Simulation summary

We ran r2SCAN on the (11-20) surface of SrGeF6 [R-3m] (10.7 Å film) and found that its ionization potential is 9.81 eV.